{"compound": "CdBeSe2 (cadmium beryllium selenide)", "space_group": "I-42d", "method": "Boltzmann equation in r2SCAN", "share of the lattice thermal conductivity that is tunnelling between modes at 300 K by the Boltzmann equation in r2SCAN [%]": 1.54, "ratio of the best direction's lattice thermal conductivity to the worst's at 300 K by the Boltzmann equation in r2SCAN": 1.22, "lattice thermal conductivity in its worst direction at 300 K by the Boltzmann equation in r2SCAN [W/(m K)]": 6.29, "mean width of the phonons, as a share of their frequency, at 300 K by the Boltzmann equation in r2SCAN [%]": 0.92, "mean lattice thermal conductivity at 300 K by the Boltzmann equation in r2SCAN [W/(m K)]": 7.20}
{"compound": "ZnInON", "space_group": "Pca21", "method": "HSE06 hybrid DFT", "lattice thermal conductivity along a at 300 K by the Boltzmann equation in HSE06 [W/(m K)]": 27.04, "lattice thermal conductivity along b at 300 K by the Boltzmann equation in HSE06 [W/(m K)]": 25.03, "lattice thermal conductivity along c at 300 K by the Boltzmann equation in HSE06 [W/(m K)]": 29.89, "free path beyond which half of the heat is carried at 300 K by the Boltzmann equation in HSE06 [nm]": 181.7, "mean lattice thermal conductivity with one isotope of each element at 300 K by the Boltzmann equation in HSE06 [W/(m K)]": 28.30, "share of the heat-carrying phonons' scattering that is by four-phonon collisions at 300 K by the Boltzmann equation in HSE06 [%]": 6.6}